Computed values

Within r²SCAN on r²SCAN+rVV10 geometries, one N2 molecule in GeSe2 (amorphous) (closest guest–host pair N···Se at 3.01 Å, in one cell's bottleneck centred 2.02 Å from the nearest atom of the glass without the guest) (remark: not checked against measurements; a learned potential made the glass) is found to have an activation energy of permeability (peak of the lowest-barrier path across the glass, gas-phase reference) of 0.90 eV and an overall diffusion barrier along the optimal minimum-energy path (MEP) through the glass, referenced to the lowest-energy site of 0.81 eV.

One Kr atom in SnO2 (amorphous) (at one cell's bottleneck, in a ring of 5 Sn and 5 O atoms, centred 1.62 Å from the nearest atom of the undisturbed glass, closest contact Kr to O 2.47 Å) was studied in r²SCAN on r²SCAN+rVV10 geometries (remark: not checked against measurements; a learned potential made the glass; bonds of the glass change), where its activation energy of permeability (peak of the lowest-barrier path across the glass, gas-phase reference) equals 5.41 eV and its overall diffusion barrier along the optimal minimum-energy path (MEP) through the glass, referenced to the lowest-energy site equals 4.71 eV.

Within r²SCAN+rVV10, one N2 molecule in TiO2 (amorphous) (at one cell's bottleneck, in a ring of 6 Ti and 6 O atoms, centred 1.52 Å from the nearest atom of the undisturbed glass, closest contact N to Ti 2.09 Å) (remark: not checked against measurements; a learned potential made the glass; bonds of the glass change; one of the path's saddles is unconfirmed, so the barrier may be too low; a lower path may be missing) is found to have an activation energy of permeability (peak of the lowest-barrier path across the glass, gas-phase reference) of 3.95 eV, an overall diffusion barrier along the optimal minimum-energy path (MEP) through the glass, referenced to the lowest-energy site of 2.73 eV and a zero-point energy correction to the permeation barrier of 0.09 eV.

Within rev-vdW-DF2 on r²SCAN+rVV10 geometries, one N2 molecule in a-SiO_x with x = 1.5 (simulation cell: Si44O66) (at one cell's bottleneck, in a ring of 7 Si and 7 O atoms, centred 2.27 Å from the nearest atom of the undisturbed glass, closest contact N to O 2.54 Å) (remark: not checked against measurements; the glass is a bond-switching model; the top is approximate, as no saddle converged) is found to have an activation energy of permeability (peak of the lowest-barrier path across the glass, gas-phase reference) of 1.03 eV.

Within r²SCAN on r²SCAN+rVV10 geometries, one Ar atom in InGaZnO4 (amorphous) (at one cell's bottleneck, in a ring of 1 Ga, 2 In, 2 Zn and 5 O atoms, centred 1.79 Å from the nearest atom of the undisturbed glass, closest contact Ar to In 2.54 Å) (remark: not checked against measurements; a learned potential made the glass; bonds of the glass change; one of the path's saddles is unconfirmed, so the barrier may be too low; a lower path may be missing) is found to have an activation energy of permeability (peak of the lowest-barrier path across the glass, gas-phase reference) of 4.44 eV and an overall diffusion barrier along the optimal minimum-energy path (MEP) through the glass, referenced to the lowest-energy site of 2.86 eV.

One HF molecule in As2Se3 (amorphous) (closest guest–host pair H···Se at 2.14 Å, in one cell's bottleneck centred 1.81 Å from the nearest atom of the glass without the guest) was studied in r²SCAN+rVV10 (remark: not checked against measurements; a learned potential made the glass; a lower path may be missing), where its activation energy of permeability (peak of the lowest-barrier path across the glass, gas-phase reference) equals 0.25 eV, its overall diffusion barrier along the optimal minimum-energy path (MEP) through the glass, referenced to the lowest-energy site equals 0.76 eV and its zero-point energy correction to the permeation barrier equals 0.04 eV.

One H2 molecule in LaAlO3 (amorphous) (at one cell's bottleneck, in a ring of 2 Al, 2 La and 4 O atoms, centred 1.13 Å from the nearest atom of the undisturbed glass, closest contact H to O 1.87 Å) was studied in rev-vdW-DF2 on r²SCAN+rVV10 geometries (remark: not checked against measurements; a learned potential made the glass; bonds of the glass change; for the intact gas, which may also react with the glass), where its activation energy of permeability (peak of the lowest-barrier path across the glass, gas-phase reference) equals 1.29 eV.

One Ar atom in amorphous WO3 (at one cell's bottleneck, centred 3.4 Å from the nearest atom of the undisturbed glass, closest contact Ar to O 3.40 Å) was studied in r²SCAN+rVV10 (remark: not checked against measurements; a learned potential made the glass; its cells are open ones, with large voids; one of the path's saddles is unconfirmed, so the barrier may be too low), where its activation energy of permeability (peak of the lowest-barrier path across the glass, gas-phase reference) equals -0.11 eV and its zero-point energy correction to the permeation barrier equals 0.00 eV.

Within r²SCAN+rVV10, one NH3 molecule in GeS2 (amorphous) (closest guest–host pair H···S at 2.60 Å, in one cell's bottleneck centred 2.67 Å from the nearest atom of the glass without the guest) (remark: not checked against measurements; a learned potential made the glass; one of the path's saddles is unconfirmed, so the barrier may be too low; a lower path may be missing) is found to have an activation energy of permeability (peak of the lowest-barrier path across the glass, gas-phase reference) of -0.03 eV, an overall diffusion barrier along the optimal minimum-energy path (MEP) through the glass, referenced to the lowest-energy site of 1.26 eV and a zero-point energy correction to the permeation barrier of 0.05 eV.

Within r²SCAN+rVV10, one He atom in amorphous Sc2O3 (at one cell's bottleneck, in a ring of 4 Sc and 4 O atoms, centred 1.51 Å from the nearest atom of the undisturbed glass, closest contact He to Sc 2.15 Å) (remark: not checked against measurements; a learned potential made the glass; bonds of the glass change; a lower path may be missing) is found to have an activation energy of permeability (peak of the lowest-barrier path across the glass, gas-phase reference) of 1.85 eV, an overall diffusion barrier along the optimal minimum-energy path (MEP) through the glass, referenced to the lowest-energy site of 1.60 eV and a zero-point energy correction to the permeation barrier of 0.07 eV.

Within PBE0-D3(BJ) on r²SCAN+rVV10 geometries, one Cl2 molecule in phosphosilicate glass with one P to eight Si (modelled as Si32P4O74) (at one cell's bottleneck, in a ring of 9 Si, 1 P and 10 O atoms, centred 2.17 Å from the nearest atom of the undisturbed glass, closest contact Cl to O 2.72 Å) (remark: not checked against measurements; the glass is a bond-switching model) is found to have an activation energy of permeability (peak of the lowest-barrier path across the glass, gas-phase reference) of 1.21 eV and an overall diffusion barrier along the optimal minimum-energy path (MEP) through the glass, referenced to the lowest-energy site of 1.59 eV.

Within r²SCAN on r²SCAN+rVV10 geometries, one triplet O2 molecule in amorphous Si30B8O72 (borosilicate glass, 4 B : 15 Si) (at one cell's bottleneck, in a ring of 8 Si and 8 O atoms, centred 1.98 Å from the nearest atom of the undisturbed glass, closest contact O to B 2.60 Å) (remark: not checked against measurements; the glass is a bond-switching model; the search can miss sites where the gas takes an electron or reacts) is found to have an activation energy of permeability (peak of the lowest-barrier path across the glass, gas-phase reference) of 0.66 eV and an overall diffusion barrier along the optimal minimum-energy path (MEP) through the glass, referenced to the lowest-energy site of 0.77 eV.

One H2O molecule in Hf2Si2O5N2 (amorphous) (at one cell's bottleneck, in a ring of 3 Hf, 2 Si, 1 N and 4 O atoms, centred 1.84 Å from the nearest atom of the undisturbed glass, closest contact H to O 1.45 Å) was studied in r²SCAN+rVV10 (remark: not checked against measurements; a learned potential made the glass; for the intact gas, which may also react with the glass), where its activation energy of permeability (peak of the lowest-barrier path across the glass, gas-phase reference) equals 1.39 eV, its overall diffusion barrier along the optimal minimum-energy path (MEP) through the glass, referenced to the lowest-energy site equals 2.74 eV and its zero-point energy correction to the permeation barrier equals 0.15 eV.

Within rev-vdW-DF2 on r²SCAN+rVV10 geometries, one Ar atom in amorphous HfAl2O5 (at one cell's bottleneck, centred 1.09 Å from the nearest atom of the undisturbed glass, closest contact Ar to O 2.43 Å) (remark: not checked against measurements; a learned potential made the glass; bonds of the glass change; one of the path's saddles is unconfirmed, so the barrier may be too low) is found to have an activation energy of permeability (peak of the lowest-barrier path across the glass, gas-phase reference) of 5.46 eV and an overall diffusion barrier along the optimal minimum-energy path (MEP) through the glass, referenced to the lowest-energy site of 3.42 eV.

Within PBE0-D3(BJ) on r²SCAN+rVV10 geometries, one Xe atom in H12Si108 model of a-Si:H with 10% H (at one cell's bottleneck, in a ring of 12 Si atoms, centred 2.44 Å from the nearest atom of the undisturbed glass, closest contact Xe to Si 2.78 Å) (remark: not checked against measurements; a learned potential made the glass; one of the path's saddles is unconfirmed, so the barrier may be too low; a lower path may be missing) is found to have an activation energy of permeability (peak of the lowest-barrier path across the glass, gas-phase reference) of 5.86 eV and an overall diffusion barrier along the optimal minimum-energy path (MEP) through the glass, referenced to the lowest-energy site of 6.23 eV.

Within r²SCAN+rVV10, one triplet O2 molecule in Zr2Al2O7 (amorphous) (at one cell's bottleneck, in a ring of 4 Al, 3 Zr and 7 O atoms, centred 1.49 Å from the nearest atom of the undisturbed glass, closest contact O to Al 2.04 Å) (remark: not checked against measurements; a learned potential made the glass; bonds of the glass change; the search can miss sites where the gas takes an electron or reacts; for the intact gas, which may also react with the glass; the gas is partly an ion, which semilocal DFT favours; a lower path may be missing) is found to have an activation energy of permeability (peak of the lowest-barrier path across the glass, gas-phase reference) of 4.35 eV, an overall diffusion barrier along the optimal minimum-energy path (MEP) through the glass, referenced to the lowest-energy site of 3.77 eV and a zero-point energy correction to the permeation barrier of 0.05 eV.

One triplet O2 molecule in MgSiO3 (amorphous) (at one cell's bottleneck, in a ring of 1 Mg, 4 Si and 5 O atoms, centred 1.8 Å from the nearest atom of the undisturbed glass, closest contact O to Mg 2.14 Å) was studied in r²SCAN+rVV10 (remark: not checked against measurements; a learned potential made the glass; the search can miss sites where the gas takes an electron or reacts; a lower path may be missing), where its activation energy of permeability (peak of the lowest-barrier path across the glass, gas-phase reference) equals 2.77 eV, its overall diffusion barrier along the optimal minimum-energy path (MEP) through the glass, referenced to the lowest-energy site equals 2.87 eV and its zero-point energy correction to the permeation barrier equals 0.07 eV.

One CH4 molecule in amorphous TiSi2O6 (at one cell's bottleneck, in a ring of 2 Ti, 5 Si and 7 O atoms, centred 1.8 Å from the nearest atom of the undisturbed glass, closest contact H to O 1.99 Å) was studied in rev-vdW-DF2 on r²SCAN+rVV10 geometries (remark: not checked against measurements; a learned potential made the glass; bonds of the glass change; a lower path may be missing), where its activation energy of permeability (peak of the lowest-barrier path across the glass, gas-phase reference) equals 1.46 eV and its overall diffusion barrier along the optimal minimum-energy path (MEP) through the glass, referenced to the lowest-energy site equals 1.70 eV.

One Kr atom in amorphous Y2Si2O7 (at one cell's bottleneck, in a ring of 4 Y, 1 Si and 5 O atoms, centred 1.51 Å from the nearest atom of the undisturbed glass, closest contact Kr to O 2.53 Å) was studied in r²SCAN on r²SCAN+rVV10 geometries (remark: not checked against measurements; a learned potential made the glass; bonds of the glass change; counted from a lower form of the glass; a lower path may be missing), where its activation energy of permeability (peak of the lowest-barrier path across the glass, gas-phase reference) equals 5.00 eV and its overall diffusion barrier along the optimal minimum-energy path (MEP) through the glass, referenced to the lowest-energy site equals 3.54 eV.